First-principles data

MnFe5 (P-3m1)
functional: PBEsol
density of states N(E) averaged over approximately E_F ± 0.4 eV: 1.112 states/eV per atom
spin polarisation in the vicinity of the Fermi level: 44.81 %
maximum atom-resolved spin moment: 2.136 μ_B